DFT results

Calculations on the reaction Mo(CO)6 → Mo(CO)5* + CO at a full inhibitor layer of hexanethiol (bound by HexSH + OH* → C6H13S* + H2O; 4.5 per nm²), less one molecule per cell, on amorphous Al2O3 with 7.2 OH per nm² (1.11 nm² cell, gas at 10 Pa) with transition-state theory on ωB97M-V//r²SCAN+rVV10 (remark: not checked against measurements; from a constrained structure, not a true saddle; one patch of a glass that a learned potential made; the slab has a lower form; with estimated vibrations) yield a log10 of the net turnover frequency in s⁻¹ at 150 °C, neglecting competing reactions of -25.4, a log10 of the net turnover frequency in s⁻¹ at 250 °C, neglecting competing reactions of -20.6 and a log10 of the net turnover frequency in s⁻¹ at 350 °C, neglecting competing reactions of -17.3.

With transition-state theory on optB88-vdW//r²SCAN+rVV10, we obtain for the reaction Hf(NEtMe)4 → Hf(NEtMe)3* + NEtMe* (Hf(NEtMe)4 = tetrakis(ethylmethylamido)hafnium) at a full inhibitor layer of pyridine (bound by pyridine → C5H4N* + ½ H2; 4.7 per nm²), less one molecule per cell, on bare W(110) (1.48 nm² cell, gas at 10 Pa) (remark: not checked against measurements; from a constrained structure, not a true saddle; the final products' energy is unknown; with estimated vibrations) a log10 of the net turnover frequency in s⁻¹ at 150 °C, neglecting competing reactions of -39.7, a log10 of the net turnover frequency in s⁻¹ at 250 °C, neglecting competing reactions of -33.5 and a log10 of the net turnover frequency in s⁻¹ at 350 °C, neglecting competing reactions of -29.2.

Calculations on the reaction MoCl5 → MoCl4* + Cl* at a full inhibitor layer of CF3COOH (bound by CF3COOH → C2O2F3* + ½ H2; 5.6 per nm²), less one molecule per cell, on clean TiN(100) surface (supercell area 1.78 nm², p_gas = 10 Pa) with transition-state theory on r²SCAN+rVV10 (remark: not checked against measurements; the product can fall back, so it assumes a further step that takes 1 s; with estimated vibrations) yield a log10 of the net turnover frequency in s⁻¹ at 250 °C, neglecting competing reactions of 1.3, a log10 of the net turnover frequency in s⁻¹ at 400 °C, neglecting competing reactions of -2.3 and a log10 of the net turnover frequency in s⁻¹ at 550 °C, neglecting competing reactions of -4.6.

With transition-state theory on rev-vdW-DF2//r²SCAN+rVV10, we obtain for the reaction MoCl5 → MoCl4* + Cl* at a full inhibitor layer of butanal (bound by butanal → C4H7O* + ½ H2; 5.9 per nm²), less one molecule per cell, on bare Mo(110) (1.54 nm² cell, gas at 10 Pa) (remark: not checked against measurements; each molecule is taken to wait as the bound ion; from a constrained structure, not a true saddle; other bonds change too; the adsorbed precursor is ionized, so this holds only at about one per cell; the inhibitors move aside, over an unknown barrier; the product can fall back, so it assumes a further step that takes 1 s; the top may be a constrained point on the way into the layer; with estimated vibrations) a log10 of the net turnover frequency in s⁻¹ at 250 °C, neglecting competing reactions of -1.6, a log10 of the net turnover frequency in s⁻¹ at 400 °C, neglecting competing reactions of -1.4 and a log10 of the net turnover frequency in s⁻¹ at 550 °C, neglecting competing reactions of -2.4.

Calculations on the reaction N-H* + Mo(cht)(CO)3 → N-Mo(CO)3(cht·H)* (Mo(cht)(CO)3 = tricarbonyl(cycloheptatriene)molybdenum) on amorphous Si3N4 with surface densities of 4.3 NH2 and 4.3 NH per nm² (supercell area 1.16 nm², p_gas = 10 Pa) with transition-state theory on rev-vdW-DF2//r²SCAN+rVV10 (remark: this method missed its lab check on sticking probabilities; a higher saddle may lie on the way; a lower path may exist; its edge-sharing tetrahedra may be unusually reactive; one patch of a glass that a learned potential made; the product can fall back, so it assumes a further step that takes 1 s; the slab has a lower form; with estimated vibrations) yield a log10 of the net turnover frequency in s⁻¹ at 150 °C, neglecting competing reactions of -20.2, a log10 of the net turnover frequency in s⁻¹ at 250 °C, neglecting competing reactions of -19.2, a log10 of the net turnover frequency in s⁻¹ at 350 °C, neglecting competing reactions of -18.5 and a log10 of the net turnover frequency in s⁻¹ at 450 °C, neglecting competing reactions of -18.0.

Calculations on the reaction O-H* + HfCp2Me2 → O-Hf(C5H5)Me2* + CpH (HfCp2Me2 = bis(cyclopentadienyl)dimethylhafnium) at a full inhibitor layer of acetylacetone (enol) (bound by Hacac + OH* → C5H7O2* + H2O; 3.3 per nm²), less one molecule per cell, on amorphous HfO2 with 6.7 OH per nm² (1.19 nm² cell, gas at 10 Pa) with transition-state theory on HSE06-D3(BJ)//r²SCAN+rVV10 (remark: not checked against measurements; from a constrained structure, not a true saddle; one patch of a glass that a learned potential made; the final products' energy is unknown; with estimated vibrations) yield a log10 of the net turnover frequency in s⁻¹ at 150 °C, neglecting competing reactions of -45.4, a log10 of the net turnover frequency in s⁻¹ at 250 °C, neglecting competing reactions of -37.2 and a log10 of the net turnover frequency in s⁻¹ at 350 °C, neglecting competing reactions of -31.7.

With transition-state theory on rev-vdW-DF2//r²SCAN+rVV10, we obtain for the reaction C2H3O2* + NH3 → AcOH + NH2* at a full inhibitor layer of acetic acid (bound by AcOH + OH* → C2H3O2* + H2O; 0.7 per nm²) on methyl-functionalized amorphous SiO2 (model of SiOCH) with 2.8 Si-CH3/nm² and 1.4 OH/nm² (supercell area 1.45 nm², p_gas = 10 Pa) (remark: r2SCAN+rVV10 missed its lab check on layers' densities and losses; one patch of a glass that a learned potential made; the slab may have a lower form) a log10 of the net turnover frequency in s⁻¹ at 150 °C, neglecting competing reactions of -3.1, a log10 of the net turnover frequency in s⁻¹ at 250 °C, neglecting competing reactions of -2.5, a log10 of the net turnover frequency in s⁻¹ at 350 °C, neglecting competing reactions of -2.0 and a log10 of the net turnover frequency in s⁻¹ at 450 °C, neglecting competing reactions of -1.7.

With transition-state theory on rev-vdW-DF2//r²SCAN+rVV10, we obtain for the reaction Ru(tmm)(CO)3 → Ru(tmm)(CO)2* + CO* (Ru(tmm)(CO)3 = tricarbonyl(trimethylenemethane)ruthenium) at a full inhibitor layer of aniline (bound by aniline → C6H6N* + ½ H2; 5.4 per nm²) on clean Cu(111) surface (supercell area 1.48 nm², p_gas = 10 Pa) (remark: not checked against measurements; a higher saddle may lie on the way; a surface atom is drawn up, over an unknown barrier; an unconfirmed saddle; the product can fall back, so it assumes a further step that takes 1 s; with estimated vibrations) a log10 of the net turnover frequency in s⁻¹ at 150 °C, neglecting competing reactions of -33.5, a log10 of the net turnover frequency in s⁻¹ at 250 °C, neglecting competing reactions of -29.6 and a log10 of the net turnover frequency in s⁻¹ at 350 °C, neglecting competing reactions of -27.0.

With transition-state theory on optB88-vdW//r²SCAN+rVV10, we obtain for the reaction Hf(OiPr)4 → C12H27HfO4* + H* (by C-H scission; Hf(OiPr)4 = tetraisopropoxohafnium) at a full inhibitor layer of butanethiol (bound by BuSH → C4H9S* + ½ H2; 5.7 per nm²), less one molecule per cell, on clean Ru(0001) surface (supercell area 1.57 nm², p_gas = 10 Pa) (remark: not checked against measurements; an unconfirmed saddle; assumes that the H is carried off; with estimated vibrations) a log10 of the net turnover frequency in s⁻¹ at 150 °C, neglecting competing reactions of -3.1, a log10 of the net turnover frequency in s⁻¹ at 250 °C, neglecting competing reactions of -3.4 and a log10 of the net turnover frequency in s⁻¹ at 350 °C, neglecting competing reactions of -3.5.

With transition-state theory on optB88-vdW//r²SCAN+rVV10, we obtain for the reaction Ru(tmm)(CO)3 → Ru(CO)3* + tmm* (Ru(tmm)(CO)3 = tricarbonyl(trimethylenemethane)ruthenium) at a full inhibitor layer of butanethiol (bound by BuSH → C4H9S* + H*; 5.1 per nm²), less one molecule per cell, on bare TiSi2(001) in the C54 phase (supercell area 1.57 nm², p_gas = 10 Pa) (remark: not checked against measurements; from a constrained structure, not a true saddle; the final products' energy is unknown; the slab has a lower form; with estimated vibrations) a log10 of the net turnover frequency in s⁻¹ at 150 °C, neglecting competing reactions of -40.1, a log10 of the net turnover frequency in s⁻¹ at 250 °C, neglecting competing reactions of -32.9 and a log10 of the net turnover frequency in s⁻¹ at 350 °C, neglecting competing reactions of -27.9.

Calculations on the reaction Hf(NMe2)4 → HfC8H24N4(H2)* (in which the surface's O-H bond parts, with what it took from the surface in brackets; Hf(NMe2)4 = tetrakis(dimethylamido)hafnium) on amorphous Ta2O5 with 4.7 OH per nm² (1.27 nm² cell, gas at 10 Pa) with transition-state theory on ωB97M-V//r²SCAN+rVV10 (remark: r2SCAN+rVV10 missed its lab check on sticking probabilities; no saddle was found; one patch of a glass that a learned potential made; the product can fall back, so it assumes a further step that takes 1 s; the slab has a lower form) yield a log10 of the net turnover frequency in s⁻¹ at 150 °C, neglecting competing reactions of 4.1, a log10 of the net turnover frequency in s⁻¹ at 250 °C, neglecting competing reactions of 4.1, a log10 of the net turnover frequency in s⁻¹ at 350 °C, neglecting competing reactions of 3.8 and a log10 of the net turnover frequency in s⁻¹ at 450 °C, neglecting competing reactions of 0.9.